DFT results

| Crystal | Symmetry | Case | Theory | Remark | Result |
|---|---|---|---|---|---|
| grain-boundary diffusion of Ag along the (11-21)[1-100] symmetric tilt boundary of hcp Ru | - | - | RPBE | the same calculation in r2SCAN missed its lab check | relative energy of substitutional Ag, referenced to the most stable Ag state there 0.00 eV; energy of the Ag_Ru–v_Ru pair above the most favourable Ag configuration there 1.39 eV |
| monoclinic HfO2 | P21/c, #14 | F-for-O substitution adjacent to a Sr-for-Hf substitution, charge -1, on the O site with 3 Hf at 2.04 to 2.14 Å, atom: Hf with 6 O at 2.04 to 2.22 Å and 1 F at 2.07 Å, 2.1 Å from the defect | r²SCAN | - | ground-state q_Bader(Hf) 2.65 e; Hf Bader charge variation ΔQ with respect to the perfect lattice 0.00 e |
| rock salt MgO | - | Ga-for-Mg substitution adjacent to a Ti-for-Mg substitution, 0 charge state, S = 1/2, near-C2v symmetry | PBEsol on HSE06 geometries | this charge is never the stable one | total spin population on the Ga atoms -0.02 electrons; total spin population on the Mg atoms 0.03 electrons; total spin population on the O atoms 0.09 electrons; total spin population on the Ti atoms 0.89 electrons |
| Ga-Zn-O in the amorphous phase (Ga:Zn at. ratio 1:2) | - | O atom (bonded to 1 Ga and 2 Zn; 3.57 Å from the defect) at an O vacancy holding two H (charge +2; as one H on metal and a hydroxyl; the missing O was bonded to 1 Ga and 3 Zn; nearest metals Ga at 1.7 Å, Zn at 2.3 Å, Zn at 2.8 Å, Zn at 3.0 Å and Zn at 3.4 Å) | r²SCAN | such values missed their lab check; a learned potential made the glass | NQCC C_Q for ¹⁷O -3.52 MHz; asymmetry η_Q of the quadrupole coupling tensor 0.87 |
| 4H-SiC | - | As-for-Si substitution adjacent to a Mg-for-Si substitution, 4H polytype, charge +1, spin 1, on the hexagonal site of Si and the quasi-cubic site of Si, about Cs symmetry, nucleus: Mg with 4 C at 2.07 to 2.13 Å, part of the defect, 2.13 Å from the atom with the most spin | DD-PBE0 on HSE06 geometries | - | C_Q(²⁵Mg) -10.6 MHz; spin-up minus spin-down electron count in the atom's Voronoi cell 0.097 electrons |
| bare hexagonal La2O3(0001) | - | surface O atom (bonded to 3 La, and to B of the adsorbate; 0.1 Å above the adsorbate-free surface's top heavy atom) beside reacted B2H6 (rearranged), coverage 0.83 per nm² | PBEsol ΔSCF on r2SCAN+rVV10 geometries | its lab check passed, but had no case like this; other products may be lower; a little less sure, as it converged slowly | E_B(O 1s) (adsorbate-free surface E_vac = 0, calibrated to one experimental line) 535.07 eV |
| bare TiO2(101) in the anatase structure | - | reaction NH3 → NH2* + H* (dissociative adsorption), in-plane supercell area of 1.16 nm² | HSE06-D3(BJ)//r2SCAN+rVV10 | r2SCAN+rVV10 missed its lab check on barriers | ΔE‡ relative to the adsorbed reactants 1.34 eV; TS energy relative to isolated reactants 0.08 eV; reverse barrier 0.07 eV |
| In-Zn-O in the amorphous phase (In:Zn at. ratio 2:1) | - | O atom (bonded to 4 In; 3.50 Å from the defect) at an O vacancy holding one H (charge -1; as H on metal; the missing O was bonded to 2 In and 1 Zn; nearest metals In at 1.4 Å, In at 2.0 Å, Zn at 3.1 Å, Zn at 3.2 Å and In at 3.7 Å) | r²SCAN | such values missed their lab check; a learned potential made the glass; metals trap two of the electrons, and in HSE06 such forms are almost never as stable as charge +1; includes a lasting rearrangement of the glass | NQCC C_Q for ¹⁷O 0.92 MHz; asymmetry η_Q of the quadrupole coupling tensor 0.17 |
| splitting of surface-bound SiH3SiHSiH3 into surface-bound SiH3SiH and SiH3 on the Si-terminated (210) face of TiSi (b shortest, a longest) | - | - | RPBE//rev-vdW-DF2 | not checked against measurements; an adsorbate has partly split | Δ_rE for separately adsorbed species 0.24 eV |
| bare InP (110) substrate | - | surface P atom (bonded to 3 In, and to Si of the adsorbate; 0.4 Å below the adsorbate-free surface's top heavy atom) beside reacted SiCl4 (split into Cl3Si (on P) and Cl (on In)), surface concentration Γ = 0.68 nm⁻² | HSE06 ΔSCF on r2SCAN+rVV10 geometries | its lab check passed, but had no case like this; other products may be lower | E_B(P 2p3/2) (adsorbate-free surface E_vac = 0, calibrated to one experimental line) 134.11 eV; ΔE_B(P 2p3/2) relative to the substrate line 0.77 eV |
| C on Si's site near the interface of nitrided SiO2 on the polar faces of 4H-SiC | - | 1.1 Å into the 4H-SiC from interface 2, the C face, (000-1), of 4H-SiC against nitrided SiO2, at a site bonded to 2 C + 2 N, Fermi level at the VBM of 4H-SiC, against graphite and Si | HSE | one site in one model; includes a wider rearrangement of the stack; its rebonding leaves an atom further out short of a bond; not converged with the cell's size; not checked against measurements | ΔH_f (q = +2) 3.07 eV |
| monoclinic ZrO2 | P21/c, #14 | Cl-for-O substitution adjacent to a F-for-O substitution, charge -1, spin 1/2, on the O site with 3 Zr at a mean 2.09 Å and the O site with 3 Zr at a mean 2.09 Å, about C1 symmetry, nucleus: Cl with 4 Zr at 2.41 to 3.04 Å, 1 F at 2.64 Å and 3 O at 2.64 to 2.76 Å, part of the defect, 2.49 Å from the atom with the most spin | r2SCAN on HSE06 geometries | this charge is never the stable one | eQV_zz/h for ³⁵Cl 8.15 MHz; spin-up minus spin-down electron count in the atom's Voronoi cell 0.013 electrons |
| bare NiSi(010), in the setting Pnma, whose b is the shortest axis | - | C atom (bonded to H, 2 C and Co, and to Ni of the surface) of intact adsorbed CoCp2, coverage 0.89 per nm² | RPBE ΔSCF on r2SCAN+rVV10 geometries | its lab check passed, but had no case like this; the thin slab distorts; the surface is metastable, as it has a lower form; partly dissociated, with a bond stretched by over 18%; a bond of the surface opens | binding energy of the C 1s photoemission line (zero at the Fermi level, calibrated using one measured line) 284.62 eV |
| β-Si3N4 | - | C-for-Si substitution adjacent to a Ti-for-Si substitution, charge -3, spin 1/2, about C1 symmetry, nucleus: Si with 4 N at 1.67 to 1.76 Å, 3.32 Å from the atom with the most spin | r2SCAN on HSE06 geometries | - | spin-up minus spin-down electron count in the atom's Voronoi cell 0.006 electrons |
| tetragonal SrTiO3 | - | Ru-for-Ti substitution, q = +2, S = 1, approximate C1 symmetry | HSE | some of the distortion may be the host's own | total spin population on the O atoms 0.69 electrons; total spin population on the Ru atoms 1.30 electrons; total spin population on the Sr atoms 0.01 electrons; total spin population on the Ti atoms 0.00 electrons |
| amorphous SiO2 with 4.1 OH per nm² | - | reaction (O)2Si(OEt)2* + H2O → (O)2Si(OH)(OEt)* + EtOH (co-reactant's ligand exchange; following O-H* + Si(OEt)4 → O-Si(OEt)3* + EtOH and then O-H* + O-Si(OEt)3* → (O)2Si(OEt)2* + EtOH; the grafted Si is bonded to two O of the surface), 1.45 nm² cell | HSE06-D3(BJ)//r2SCAN+rVV10 | one patch of a glass that a learned potential made | calculated E_gap (thin slab, incl. surface states, before reaction) 7.04 eV; top of the slab's occupied states referenced to vacuum before the step -8.38 eV; lowest unoccupied energy level of the starting slab with respect to vacuum -1.34 eV; calculated thin-slab band gap including surface states after the reaction and removal of any gaseous product 6.63 eV; position of the slab's highest filled level on the vacuum scale following the reaction and release of any volatile product -8.42 eV; E_LUMO − E_vac of the slab after reaction, with any gaseous byproduct removed -1.79 eV |
| amorphous In-Ga oxide (In:Ga = 1:1) | - | O atom (bonded to 2 In and 1 Ga; 2.57 Å from the defect) at two interstitial H from a split H2 (charge 0; as one H on metal and a hydroxyl; the metals nearest to either H are In at 1.8 Å, Ga at 2.3 Å, In at 2.7 Å, In at 2.7 Å and In at 2.8 Å) | HSE06 on r2SCAN geometries | such values missed their lab check; a learned potential made the glass | NQCC C_Q for ¹⁷O 5.67 MHz |
| shorted capacitor of tetragonal (P42/nmc) ZrO2 (100) between O-ended RuO2(100) electrodes | - | 8 cation planes thick, clamped to the polar phase's lattice, pseudocubic indices, fourfold axis in the plane along the polar phase's long axis, rutile RuO2 strained to fit the film, single domain | LDA on r2SCAN+rVV10 geometries | not checked against measurements; an electrode reconstructed; an interface reacted; an electrode reconstructed in the reference capacitor; the film didn't stay polar in the reference capacitor | energy relative to the same capacitor with a film that started polar -11 meV per formula unit |
| wurtzite GaN | - | Cd-for-Ga substitution adjacent to a Cd-for-Ga substitution, N↑ − N↓ equivalent to 3 μB at q = +1 and 2 μB at q = 0 | HSE | the spin is unsure; from an extrapolated curve; such values missed their lab check | reorganisation energy λ for q = +1, starting at the q = 0 equilibrium geometry 0.30 eV; Huang–Rhys factor in charge state +1, starting from the geometry of charge state 0 7.0 |
| rock salt Al0.75Sc0.25N with C on 2.08% of the anion sites and O on 2.08% of the anion sites | - | relaxed lattice parameters and positions (zero stress), one Al36Sc12CN46O SQS, no configurational averaging | LDA | the same calculation in r2SCAN+rVV10 missed its lab check | ΔE relative to wurtzite 63.1 meV per formula unit |
| ZrO2 in the antipolar Pbca phase with Sc substituting on 6.25% of cation sites and O-site vacancies on 1.56% (compensating) plus 3.12% (uncompensated) of O sites | - | relaxed lattice parameters and positions (zero stress), one Zr30Sc2O61 SQS, no configurational averaging | HSE06 on r2SCAN+rVV10 geometries | not checked against measurements | calculated E_gap (counting any defect levels) 1.83 eV |
| amorphous phase of InGaZnO4 (3 K/ps quench) | - | Zn atom (neighbours O at 2.05, 2.07, 2.15, 2.20 and 2.46 Å; nearest metal Ga at 2.77 Å; 3.36 Å from the defect) at an O vacancy holding one H (charge 0; as H on metal; the missing O was bonded to 2 In and 1 Ga; nearest metals Ga at 1.7 Å, In at 2.0 Å, In at 2.4 Å, Ga at 3.3 Å and Zn at 3.4 Å) | LAK on r2SCAN geometries | not checked against measurements; a learned potential made the glass; it may ionize in a larger cell; the isotropic part lacks core polarization; this form is never the stable one in HSE06 | A_iso(⁶⁷Zn) 149 MHz; ⁶⁷Zn hyperfine tensor eigenvalue closest to zero 140 MHz; intermediate-magnitude principal value of the ⁶⁷Zn hyperfine tensor 144 MHz; ⁶⁷Zn hyperfine coupling A_zz (largest-magnitude principal value) 164 MHz |
| isolated Mn adatom at the A-type step (square microfacet) of Ni(111) | - | - | RPBE | - | nearest-neighbour distance to Ni at the foot of the step 2.47 angstrom; atoms-in-molecules (Bader) charge at the step foot 0.55 e; magnitude of the Hirshfeld spin moment at the step's foot 4.17 μB |
| CuAl2 | I4/mcm, #140 | dissolved La, chemical potentials bounded by the elemental phases or spontaneous vacancy formation, competing compounds not considered | r²SCAN | this method missed its lab check; this route is in doubt | equilibrium E_a for Al-vacancy-assisted diffusion from the ground-state site, Cu-rich 1.69 eV; Q (V_Al mechanism, equilibrium, Al-rich, from the most stable site) 1.93 eV |